Calculated properties

crystal	space group	system	functional	result
Mg5Rh4In(110)	P4/mmm, no. 123	8.8 Å thick film	PBEsol	N(E) within ~0.2 eV of E_F 0.700 states/eV per atom
MgCe2Cu2	P4/mbm, no. 127	-	LDA (VWN)	N(E) within ~0.2 eV of E_F 2.179 states/eV per atom; spin polarization around the Fermi energy 12.44 %; maximum atom-resolved spin moment 0.148 μB